Calculated properties

We ran HSE06@PBE on MgCdZn2O4 [P1] and found that its calculated band gap is 2.3 eV.
When Li3SbTe4 [P-43m] is calculated with PBE0@PBE (remark: doubtful), the calculated widest gap near the Fermi level is 2.263 eV.
We ran PBE on Ga substituting for Ti in TiVO4 [Cmmm] (1 in 4) and found that its net spin moment of the cell is 3 μB and its largest spin moment on one atom is 0.791 μB.
When the (11-20) surface of Hg4CdSeTe4 [R3m] (4.6 Å film) is calculated with PBE+D3(BJ), the electron affinity is 3.3 eV.
When the (110) surface of WP [I41md] (3.4 Å film) is calculated with PET-OMat-S (machine-learned potential), the surface energy is 1.9 J/m2.
We ran PBEsol on a neutral Al vacancy (site 3 of 3) in D023 ZrAl3 [I4/mmm] (40-atom cell, Al-rich) and found that its formation energy is 1.9 eV.
When Al at the Sn position in δ-AuSn (6.25% Al doping) is calculated with PBEsol, the lattice constant a is 4.307 Å, the lattice constant c is 5.527 Å, the mean distance from the doped site to its 6 nearest neighbours is 2.700 Å and the change in volume per atom is -1.539 %.
When the 9R-ZnS(11-20) surface (7.7 Å thick layer) is calculated with PBE, the ionization energy is 6.2 eV. Measurements on ZnS (phase not stated) find an ionisation energy of 7.5 eV (photothreshold).
When the neutral Ni vacancy in B20 NiSi (calculated in a cell of 32 atoms) is calculated with WC, the density of states within about 0.4 eV of the Fermi level is 0.374 states/eV per atom.
We ran PBEsol on Fe4Co [C2/m] (remark: doubtful) and found that its shortest distance between two atoms is 2.388 Å.
When HfTiGeSi3 [C2] is calculated with PBEsol, the shortest distance between two atoms is 2.582 Å.
When I at the Te position (3-fold site) in GeBi2Te4 [R-3m] (1 out of 16) is calculated with LDA (remark: doubtful: it includes the strain energy of another functional's geometry), the substitution energy is -0.1 eV.